First-principles data

Crystal  Theory  Remark  Result
the reaction Ta(CH3)* + H* → Ta* + CH4* on N-terminated ε-TaN(10-11)  rev-vdW-DF2  the saddle is only one stage's, and another may be higher; DFT didn't follow the whole path  length of the breaking Ta-C bond in the transition state 3.70 Å; C–H distance in the transition state, forming bond 1.10 Å; magnitude of the imaginary frequency at the transition state in the rigid-slab approximation 47 cm⁻¹; net Bader charge of the adsorbate at the transition state 0.81 e; zero-point vibrational energy correction to the forward reaction barrier 0.12 eV
the reaction TaH(Cp)* → TaH* + (Cp)* on Si-terminated TaSi2(10-12)  rev-vdW-DF2  -  length of the breaking Ta-C bond in the transition state 2.71 Å; magnitude of the imaginary frequency at the transition state in the rigid-slab approximation 18 cm⁻¹; net Bader charge of the adsorbate at the transition state -0.07 e; zero-point vibrational energy correction to the forward reaction barrier -0.12 eV